DFT results

Calculations on antipolar orthorhombic (Pbca) HfO2 with uncompensated vacancies on 3.12% of the O sites (clamped to the polar phase's (111) plane at 0% biaxial strain, in its own lowest orientation, Hf32O62 cell) with r2SCAN+rVV10 yield a volume per cation site of 32.82 Å³ and a mean in-plane stress (positive if tensile) of 0.8 GPa.